According to HSE06, Ge on Al's site next to Si on Al's site in alpha-Al2O3 (R-3c) (charge -1, spin 1/2, about C3 symmetry, nucleus: Si with 6 O at 1.77 to 1.87 Å, part of the defect, 3.29 Å from the atom with the most spin) (remark: this charge is never the stable one; the isotropic part lacks core polarization) has a smallest-magnitude principal value of the ²⁹Si hyperfine tensor of 0.79 MHz, a ²⁹Si A-tensor principal component of second-largest magnitude of 2.24 MHz and a largest-magnitude principal value of the ²⁹Si hyperfine tensor of 2.24 MHz.
According to ωB97M-V without VV10//ωB97X-D3(BJ), gaseous SbCl3(NMe3) (name: trichloro(trimethylamine)antimony) has a permanent dipole moment (PDM) of 6.49 D.
According to r2SCAN+rVV10//rev-vdW-DF2, AlH(N(CH3)2) surface species on Al/Ru-terminated RuAl(110) (remark: the same calculation in rev-vdW-DF2 missed its lab check; the slab's lower magnetic state isn't used) has a formation energy taking Al(s), CH4(g), NH3(g) and H2(g) as the reference states of -0.74 eV.
At the r2SCAN on r2SCAN+rVV10 geometries level, a surface O atom (bonded to Zr, and to Al of the adsorbate; accepting an H bond from O; 0.3 Å above the adsorbate-free surface's top heavy atom) beside the adsorbed product of the step O-H* + AlMe2Cl → O-AlMeCl* + CH4 on hydroxylated monoclinic ZrO2(-111), with 4.5 bridging OH per nm² (coverage 0.75 per nm²) (remark: the product may have lower forms) shows a ground-state Bader charge of O of -1.43 e and an atoms-in-molecules (AIM) charge on O with the core vacancy present and its charge counted of -0.84 e.
According to r2SCAN+rVV10, a bilayer of PtSSe (S-Pt-Se from the bottom) on PtSe2 midway between AbC AbC and AbC BcA stacking (sites lettered from the bottom, anions in capitals, strained to a common lattice) (remark: not checked against measurements) has a total energy relative to the AbC AbC-stacked bilayer of 41.88 meV per unit cell, a d_int (distance between the layers' facing atomic planes) of 3.078 Å and an electrostatic potential difference (vacuum above minus vacuum below) of 545.3 mV.
According to r2SCAN ΔSCF on r2SCAN+rVV10 geometries, a C atom (in C2H5; bonded to 2 H and C, and to O of the surface) of reacted ZnEt2 (split into C2H5Zn (on Cu and O) and C2H5O (with O from the slab, with no bond to the surface)) on clean Cu2O(111) slab (surface concentration Γ = 0.81 nm⁻²) (remark: its lab check passed, but had no case like this; another termination may be more stable; the surface is metastable, as it has a lower form; includes a rearrangement of the slab; other products may be lower; less sure, as electrons probably drifted into a level that the hole pulls down) has a C 1s core ionization energy (relative to the vacuum level of the surface with no adsorbate, calibrated using one experimental peak) of 291.30 eV.
At the r2SCAN on r2SCAN+rVV10 geometries level, an F atom (bonded to Cl) of intact adsorbed ClF3 on hydroxylated anatase TiO2(001) surface (4.7 terminal OH/nm²) (surface concentration Γ = 0.78 nm⁻²) (remark: the real surface's full reconstruction is left out; partly dissociated, with a bond stretched by over 18%) shows a ground-state Bader charge of F of -0.50 e.
At the transition-state theory on PBEsol with r2SCAN+rVV10's prefactor level, an individual Ge atom on an uncovered InAs(110) substrate (remark: the same calculation in r2SCAN+rVV10 missed its lab check on barriers) shows a Γ_hop per path in the easiest direction at 25 °C of 21 s⁻¹, a Γ_hop per path in the easiest direction at 100 °C of 4200 s⁻¹, a Γ_hop per path in the easiest direction at 250 °C of 1.8e+06 s⁻¹ and a Γ_hop per path in the easiest direction at 400 °C of 5e+07 s⁻¹.